When thermal ALD of HfN on Hf/N-terminated HfN(100) from HfI4, then NH3, then H2 (doses: 10 Pa for 2 s then 100 Pa for 10 s then 100 Pa for 10 s, with 5 s purges) is calculated with a mean-field microkinetic model on optB88-vdW//rev-vdW-DF2 (worse than guessing on published processes) (remark: this model missed its lab check; the model lacks some of a nitride's states, so a lack of growth may be false; no growth of HfN; that may be false, as this functional puts deposition too far uphill), the net Hf growth per cycle (400 °C) is 0.0060 atoms/nm² and the net N growth per cycle (400 °C) is 0.0077 atoms/nm².